According to DFT-HSE06, Ta2CrCu in Fm-3m has a bulk modulus of 217 GPa.
At the DFT-PBEsol level, YPdAs in P63mc shows a bulk modulus of 112 GPa.
According to PET-OMAD-S (machine-learned potential), AuBaBiSr in No. 216 has a bulk modulus of 36 GPa.
According to DFT-PBEsol, CrN4Ti3 in No. 221 has a bulk modulus of 293 GPa.
According to SOGGA, Fr2H4Zn in No. 139 has a bulk modulus of 17 GPa.
According to DFT-PBEsol, K2Li2SeTe in P4mm has a bulk modulus of 23 GPa.
According to HSEsol, Ba2Mg3Al in R-3m has a bulk modulus of 27 GPa.
According to MACE-MPA-0+D3(BJ) (machine-learned potential), AuK5Sb2 in No. 166 has a bulk modulus of 20 GPa.
At the DFT-r2SCAN level, CaSc2ZrO6 in R-3 shows a bulk modulus of 142 GPa.
According to PET-OMAD-S (machine-learned potential), NbRh2Zn in No. 139 has a bulk modulus of 214 GPa.
At the SevenNet-0+D3(BJ) (machine-learned potential) level, ZrSb2O6F2 in P-3m1 shows a bulk modulus of 48 GPa.
According to SevenNet-0 (machine-learned potential), Ca5MgS6 in No. 12 has a bulk modulus of 62 GPa.
According to PET-OMat-S (machine-learned potential), Al5Ga2P4Sb3 in No. 160 has a bulk modulus of 61 GPa.
At the DFT-PBEsol level, InMg5Zn in No. 123 shows a bulk modulus of 41 GPa.
At the DFT-PBEsol level, lanthanum indate in No. 11 shows a bulk modulus of 90 GPa.
At the EAM (force field) level, Co3Ni5 in No. 10 shows a bulk modulus of 179 GPa.
According to PET-MAD-S 1.6 (machine-learned potential), Al3CuSi2Zr3 in No. 189 has a bulk modulus of 123 GPa.
According to DFT-PBEsol, CdNi6V in No. 123 has a bulk modulus of 204 GPa.
At the MACE-MPA-0 (machine-learned potential) level, AlAuCuHf in No. 216 shows a bulk modulus of 133 GPa.
At the EAM (force field) level, Ag2Cu5 in No. 139 shows a bulk modulus of 114 GPa.
At the DFT-HSE06 level, Sc2RuFe in P4/mmm (remark: doubtful) shows a bulk modulus of 112 GPa.
At the DFT-PBEsol level, FrIrF6 in R-3 shows a bulk modulus of 9 GPa.
At the SevenNet-0 (machine-learned potential) level, TaAgPtPd in I-4m2 shows a bulk modulus of 236 GPa.
According to DFT-HSE06, BaNi3Cu2 in P6/mmm has a bulk modulus of 94 GPa.
At the DFT-HSE06 level, Au3Bi2KRb2 in No. 166 shows a bulk modulus of 16 GPa.
At the PET-MAD-S 1.6 (machine-learned potential) level, FrBiBr6 in R-3 shows a bulk modulus of 16 GPa.
According to rVV10, Bi2Pb3Se6 in No. 166 has a bulk modulus of 43 GPa.
According to DFT-HSE06, ZnAlGaSe2STe in P1 has a bulk modulus of 41 GPa.
At the DFT-r2SCAN level, Cd2MgO5Zn2 in No. 44 shows a bulk modulus of 126 GPa.
At the PET-MAD-S 1.6 (machine-learned potential) level, AgAuC6CuNa3 in No. 8 shows a bulk modulus of 46 GPa.
At the HISS level, Hf2Sn in I4/mmm shows a bulk modulus of 125 GPa.
According to PET-OMAD-S (machine-learned potential), Al2BGaN4 in No. 6 has a bulk modulus of 217 GPa.